Computed values

GGA-PBE predicts that rhombohedral In2Ga2P3As [R3m] has a formation energy of -0.27 eV per atom.
MACE-MPA-0 (machine-learned potential) predicts that orthorhombic titanium monosilicide [Cmmm] has a formation energy of -0.54 eV per atom. As measured, TiSi (Pnma) has a formation enthalpy of -39.2 kcal/mol (298 K).